DFT results

| compound | space group | case | functional | density of states within about 0.4 eV of the Fermi level [states/eV per atom] |
|---|---|---|---|---|
| ScZrCoSi2 | C2/m | neutral Zr vacancy, 30-atom cell | r2SCAN | 0.567 |